Computed values

Formula; Symmetry; System; Method; Remark; Result
the aqueous cleavage of the Si-O bond of SiH2(OSiH3)-OSiH3 (a cluster model of hydrogen silsesquioxane) by water (helped by H3PO4); -; 3 further explicit waters, etchant at 1 mol/L, associative path; ωB97M-V/SMD//B3LYP-D4; this method missed its lab check; "relative Gibbs energy of the pre-reactive complex (25 °C, separated reactants as zero) 34.4 kJ/mol; first transition-state Gibbs energy referenced to infinitely separated reactants (silicon–oxygen bond formation and 3 hydrogen transfers, 25 °C) 81.5 kJ/mol; free energy ΔG of the reaction intermediate referenced to infinitely separated reactants (adduct, 25 °C) 76.1 kJ/mol; product-complex free energy at 25 °C, referenced to the free reactants 37.4 kJ/mol"
amorphous-phase InGaZnO4; -; "In atom (neighbours O at 2.03, 2.07, 2.09, 2.25 and 2.34 Å; nearest metal Ga at 3.22 Å; 5.47 Å from the defect) at an O vacancy holding one H (charge 0; as H on metal; the missing O was bonded to 1 Ga and 2 Zn; nearest metals Ga at 1.7 Å, Zn at 2.1 Å, In at 2.6 Å, Zn at 3.0 Å and Zn at 3.4 Å)"; r²SCAN; "not checked against measurements; a learned potential made the glass; this method's Ga and In couplings were 30 to 70% too small in two measured radicals; the isotropic part lacks core polarization; this form is never the stable one in HSE06"; "isotropic ¹¹⁵In HFCC 145 MHz; smallest-magnitude principal value of the ¹¹⁵In hyperfine tensor 142 MHz; intermediate-magnitude principal value of the ¹¹⁵In hyperfine tensor 142 MHz; strongest principal hyperfine coupling to the indium-115 nucleus 150 MHz"
clean Ru(0001) vs. SiOCH modelled as methylated a-SiO2 with 2.8 Si-CH3/nm² and 1.4 OH/nm²; -; "initial uptake of RuO4 after the inhibitor iodoethane (100 Pa; a layer with a one-molecule gap in each cell wherever it stays), precursor pressure at the surface 10 Pa"; transition-state theory on rev-vdW-DF2//r2SCAN+rVV10 (no better than guessing on published processes); "this method missed its lab check on sticking probabilities; first steps on ideal surfaces, not a film's selectivity; one patch of a glass that a learned potential made; the slab may have a lower form; this approach missed its lab check on selectivity; uptake on Ru(0001) may be too high; uptake on SiOCH may be too low"; "log10 of the uptake rate ratio of Ru(0001) to SiOCH at 150 °C 13.8; log10 of the uptake rate ratio of Ru(0001) to SiOCH at 250 °C 11.9; log10 of the uptake rate ratio of Ru(0001) to SiOCH at 350 °C 10.6"
Si3Ge:In (P-4m2, 4.17% of Si sites, [In] = 1.5×10²¹ cm⁻³); -; ordered alloy, periodic array of neutral dopants, site beside 2 Si and 2 Ge, at the undoped r2SCAN lattice, site symmetry mm2, no spin-orbit coupling; TASK on r2SCAN geometries; "not checked against measurements; another form is close in energy, and other methods may prefer it"; "EV(doped) − EV(undoped) with the host cores aligned 0.304 eV; retained spectral weight at the valence band maximum (VBM) 85 %; fraction of the valence band edge state on indium 8.8 %; ΔEC on doping (host-core aligned) 0.093 eV; CBM spectral weight 97 %; In-projected weight of the conduction-band edge 2.3 %"
Ce-alloyed polar Pca2₁ HfO2 with Ce on 9.38% of cation sites; -; zero stress, one Hf29Ce3O64 SQS supercell, coherent switching path through the t-phase; r2SCAN+rVV10; -; "mean anion displacement relative to the cations 0.549 Å; Z* of an anion averaged over its travel -1.94 e"
junction with 2 atomic layers of NaCl-type TiN(001) between two hcp Ru(0001) electrodes; -; stack listed bottom to top, 16:11:16 surface unit cells, maximum strain 2.1%, twist between close-packed rows of successive crystals 4° then 4°; r²SCAN; "this method missed its lab check; an idealized interface"; Wa of the upper Ru/TiN interface 2.02 J/m²
RuTiSi; Ima2, no. 46; at the r2SCAN equilibrium geometry, lattice constants ordered c < a < b; GGA-PBEsol; -; "ballistic conductance per unit area across the (001) plane 0.152 ×10¹⁵ S/m²; ballistic conductance per unit area across the (100) plane 0.323 ×10¹⁵ S/m²; ballistic conductance per unit area across the (010) plane 0.129 ×10¹⁵ S/m²; ballistic conductance per unit area across the (110) plane 0.294 ×10¹⁵ S/m²; ballistic conductance per unit area across the (101) plane 0.250 ×10¹⁵ S/m²; ballistic conductance per unit area across the (011) plane 0.157 ×10¹⁵ S/m²"
orthorhombic Pca2_1 Hf0.5Zr0.5O2 doped with Sn on 6.25% of the cation sites, with uncompensated vacancies on 1.56% of the O sites; -; no applied stress, one quasirandom Hf15Zr15Sn2O63 supercell, single-domain homogeneous reversal, Pbcm-mediated, O crossing from one side of the cation planes to the other; r²SCAN; not checked against measurements; "ferroelectric switching barrier 152.9 meV per formula unit; energy of the polarization-reversed state with respect to the starting state, for a fixed dopant arrangement 1.9 meV per formula unit; half the switched polarization along c 69.3 μC cm⁻²"
Ti-alloyed polar Pca2₁ ZrO2 with Ti on 6.25% of cation sites; -; (111) epitaxial film, biaxial strain of +1%, alloy modelled by one Zr30Ti2O64 SQS, spatially uniform switching where the spacer layers turn polar and the polar layers turn into spacers; r2SCAN+rVV10; -; "saddle-point volume per cation site 33.94 Å^3; theoretical energy band gap (at the transition state) 3.65 eV"
the aqueous cleavage of the Si-Si bond of SiH2(OH)-SiH3 (a cluster model of silicon) by OH⁻; -; 3 further explicit waters, etchant at 1 mol/L, associative path; DLPNO-CCSD(T)/CBS//B3LYP-D4 plus ωB97M-V/SMD solvation; this method missed its lab check; "relative Gibbs energy of the pre-reactive complex (25 °C, separated reactants as zero) -12.0 kJ/mol; relative Gibbs energy of TS1 (Si-O formation, 25 °C, separated reactants taken as zero) 46.5 kJ/mol; Gibbs free energy of the first intermediate (adduct) relative to the separated reactants at 25 °C 16.9 kJ/mol; Gibbs free energy of TS2 (Si–Si bond cleavage) relative to the separated reactants at 25 °C 23.9 kJ/mol; G(INT2) − G(separated reactants) at 25 °C (bond broken, new group on the center) -7.2 kJ/mol; G(TS3, H transfer) − G(isolated reactants) at 25 °C -3.5 kJ/mol"
diffusion of the interstitial H along the (211) twin boundary in θ-CuAl2; -; -; r²SCAN; not checked against measurements; "barrier height for diffusive migration along [01-1] 0.58 eV; in-plane migration barrier perpendicular to [01-1] 0.58 eV; minimum migration barrier over directions, relative to the bulk value 0.48 eV; migration barrier in the easiest direction minus the bulk's, plus the segregation energy 0.36 eV"
gas-phase dissociative ionization e⁻ + PdH(acac) → Pd(acac) + H⁺ + 2 e⁻; -; acac: acetylacetonato; ωB97M-V//ωB97X-D3(BJ); not checked against measurements; thermodynamic threshold (T = 0 K) 15.62 eV